First-principles data

crystal  space group  method  remark  relative energy E_rel (reference: I-4m2 structure) [meV atom⁻¹]
zinc blende Si0.5Ge0.5  -  LDA  -  -279.8
ordered Si0.5Sn0.5  P6_3mc  optB88-vdW  -  -215.2
cristobalite-type germanium oxide  P4_12_12  GGA-PBEsol  -  -8.86
GeSb2Se4  R-3m  GGA-PBEsol  doubtful: it includes the strain energy of another functional's geometry  87.33
SiIn  Fm-3m  r²SCAN  doubtful: it includes the strain energy of another functional's geometry  -13.90
ordered Sn0.5Ge0.5  F-43m  PET-OMAD-S (machine-learned potential)  -  -73.82
SnSi2  Fm-3m  GFN1-xTB (tight binding)  -  666.2